detailed balance with unit sticking on rev-vdW-DF2 predicts that the HCHO adsorbate on Mo(321) (remark: this method missed its lab check on binding energies) has a log10(k_des/s⁻¹) at 200 °C of -9.2, a log10(k_des/s⁻¹) at 300 °C of -4.6 and a log10(k_des/s⁻¹) at 400 °C of -1.4.